* Ag3PdY2 (No. 25): r2SCAN interband ε2 (0.5 eV) 56, interband ε2 (0.75 eV) 46, interband ε2 (1 eV) 38, interband ε2 (1.25 eV) 24, interband ε2 (1.5 eV) 20, interband ε2 (2 eV) 9.0
* Cl2DyGeY (No. 156): r²SCAN+rVV10 shifted to the HSE06 gap (remark: 4f levels left out) calculated onset above band gap 0.53 eV, onset of direct absorption at 10 per μm 1.00 eV, direct absorption at 589 nm 38 per μm, efficiency of an ideal solar cell 0.5 μm thick by direct absorption 7.2 %
* Ga4Y3Zn4 (No. 71): r2SCAN interband ε2 (0.5 eV) 28, interband ε2 (0.75 eV) 24, interband ε2 (1 eV) 28, interband ε2 (1.25 eV) 33, interband ε2 (1.5 eV) 29, interband ε2 (2 eV) 26
* GdTeBr (Pmmn): r²SCAN+rVV10 electron mass (along b) 2.2 m_e, electron mass (along a) 2.9 m_e, electron mass (along c) 5.3 m_e
* AlCu4Ga3Sc2 (No. 115): r2SCAN reflectance (450 nm) 42 %, reflectance (550 nm) 47 %, reflectance (633 nm) 53 %, reflectance (650 nm) 55 %
* RuV8 (No. 139): r2SCAN shear modulus 45.2 GPa, Young's modulus 127 GPa, Poisson ratio 0.40, density 7.12 g/cm³, hydrostatic bulk modulus 213 GPa, universal anisotropy index 1.5
* CrO24P6Ta3 (No. 146): r²SCAN+U distance to the next valence band of its spin 0.00 eV, distance to the valence top of the other spin 0.83 eV
* BCRh6Y2 (No. 225): r2SCAN reflectance (450 nm) 58 %, reflectance (550 nm) 53 %, reflectance (633 nm) 53 %, reflectance (650 nm) 53 %
* Ba2CaCu2HgO6 (P4/mmm): r²SCAN+U mean Bader charge (Ba) 1.55 e, mean Bader charge (Ca) 1.58 e, mean Bader charge (Cu) 1.05 e, mean Bader charge (Hg) 0.67 e, mean Bader charge (O) -1.24 e
* Tl2AgU2Te6 (C2/m): r²SCAN+rVV10 energy above hull 99 meV/atom, cohesive energy 3.77 eV/atom, density 7.48 g/cm³, formation energy with spin-orbit coupling -0.588 eV/atom
* CaLaAgS3 (Cmcm): r²SCAN shifted to the HSE06 gap refractive index at 589 nm (along a) 2.64, refractive index at 589 nm (along b) 2.59, refractive index at 589 nm (along c) 2.57
* rock-salt CdS (No. 225): r²SCAN shifted to the HSE06 gap direct absorption at 589 nm 0.00 per μm, efficiency of an ideal solar cell 0.5 μm thick by direct absorption 2.4 %
* AgSe8Y5 (No. 216): HSE06 calculated least direct gap 2.53 eV, calculated band gap with spin-orbit coupling 2.45 eV
* CaCuNpSe3 (No. 63): r2SCAN sizes of spin moments (with spin-orbit coupling, Np) 3.58 μB, net spin moment (with spin-orbit coupling) 3.88 μB per formula unit
* CrMg2Pt9 (No. 123): r2SCAN formation energy -0.53 eV/atom
* IrLaP2Rh (No. 129): r2SCAN interband ε2 (3 eV) 12, interband ε2 (5 eV) 9.8